Calculated properties

With vdW-DF3-opt2, we obtain for a La5RuTe4(001) slab (I4/m) (12.8 Å film) a density of electronic states g(E) within roughly 0.2 eV on either side of the Fermi level of 0.711 states/eV per atom.
With DFT-HSE06, we obtain for a Ca4Mg(101) slab (I4/m) (11.1 Å film) a density of electronic states g(E) within roughly 0.2 eV on either side of the Fermi level of 0.907 states/eV per atom.
With r2SCAN+rVV10, we obtain for a CoIr6Ru5(001) slab (Immm) (11.3 Å film) a density of electronic states g(E) within roughly 0.2 eV on either side of the Fermi level of 1.018 states/eV per atom, a spin polarization near E_F of -11.21 % and a largest single-site spin moment (m_max) of 1.991 μB.
With DFT-r2SCAN, we obtain for a thin (001)-oriented layer of AlCu2 (about 11 Å thick, with Sn for the outermost Al) a density of electronic states g(E) within roughly 0.2 eV on either side of the Fermi level of 0.309 states/eV per atom.
With DFT-r2SCAN, we obtain for an Al3Sc3Si2Zn(10-10) slab (P-62m) (5.8 Å film) a density of electronic states g(E) within roughly 0.2 eV on either side of the Fermi level of 0.369 states/eV per atom.
With HISS, we obtain for a CaCuO2(110) slab (Cmmm) (18.9 Å film) a density of electronic states g(E) within roughly 0.2 eV on either side of the Fermi level of 0.150 states/eV per atom.
With HISS, we obtain for an Au2BaMgZn2(10-10) slab (P-3m1) (7.8 Å film) a density of electronic states g(E) within roughly 0.2 eV on either side of the Fermi level of 0.396 states/eV per atom.
Calculations on a BiSn2Zn(11-20) slab (R3m) (4.4 Å film) with DFT-HSE06 (remark: doubtful) yield a density of electronic states g(E) within roughly 0.2 eV on either side of the Fermi level of 0.134 states/eV per atom.